Computed values

With HSE06+D3(BJ)//r2SCAN+rVV10, we obtain for Pd_2 supported on CH3-passivated Si(111), every top-layer Si atom capped by a single CH3 (lowest-energy structure found, unreacted with the surface) (remark: the same calculation in r2SCAN+rVV10 missed its lab check; an atom lies within the surface; the lowest form lies wholly beneath the top layer; a much lower form may have been missed; rests on an intact structure that is metastable against reacting with the surface; a lower structure may have been missed; the heaped form may be barely stable, or a saddle; the flat form isn't level) an Eb/n relative to isolated gas-phase atoms (positive = bound) of 3.24 eV.
Calculations on Rh_6 supported on β-Si3N4 (10-10) with 4.5 NH2 per nm² and 4.5 NH per nm² (lowest-energy structure found, unreacted with the surface) with HSE06+D3(BJ)//r2SCAN+rVV10 (remark: the same calculation in r2SCAN+rVV10 missed its lab check; may include a change of the surface itself; an atom lies within the surface) yield an Eb/n relative to isolated gas-phase atoms (positive = bound) of 3.05 eV and an energy required to break up into separate 4- and 2-atom clusters on the surface of 2.66 eV.
With r2SCAN+rVV10, we obtain for a 6-atom In cluster on α-cristobalite SiO2(101) with 2.4 OSiMe3 and 2.4 OH per nm² (lowest form found, unreacted with the surface) (remark: this method missed its lab check; may include a change of the surface itself) an Eb/n relative to isolated gas-phase atoms (positive = bound) of 1.70 eV and an energy required to break up into separate 3- and 3-atom clusters on the surface of 2.62 eV.
With DFT-PBEsol, we obtain for Mn_5/1T-PtSe2 (monolayer) (lowest-energy structure found, unreacted with the surface) (remark: the same calculation in r2SCAN+rVV10 missed its lab check; rests on an intact structure that is metastable against reacting with the surface; a lower structure may have been missed; the flat form isn't level) an Eb/n relative to isolated gas-phase atoms (positive = bound) of 2.56 eV.
Calculations on Nb_2 cluster adsorbed on Al(111) (lowest-energy structure found, unreacted with the surface) with DFT-PBEsol (remark: the same calculation in r2SCAN+rVV10 missed its lab check; the program warned about an electronic state) yield an Eb/n relative to isolated gas-phase atoms (positive = bound) of 5.73 eV.
With DFT-PBEsol, we obtain for Sn_6 cluster adsorbed on Pt(111) (lowest-energy structure found, unreacted with the surface) (remark: the same calculation in r2SCAN+rVV10 missed its lab check; a larger cell may hold a lower, longer shape; the program warned about an electronic state) an Eb/n relative to isolated gas-phase atoms (positive = bound) of 5.03 eV.
With RPBE, we obtain for a 5-atom Sb cluster on TiN(111) capped by 1 ML F occupying the N sites of the following layer (lowest-energy structure found, unreacted with the surface) (remark: the same calculation in r2SCAN+rVV10 missed its lab check; an idealized termination) an Eb/n relative to isolated gas-phase atoms (positive = bound) of 1.97 eV and an energy required to break up into separate 3- and 2-atom clusters on the surface of 2.05 eV.
With DFT-PBEsol, we obtain for the Mn_5 cluster on the clean wurtzite ZnO(10-10) surface (lowest-energy structure found, unreacted with the surface) (remark: the same calculation in r2SCAN+rVV10 missed its lab check; the flat form isn't level) an Eb/n relative to isolated gas-phase atoms (positive = bound) of 2.88 eV.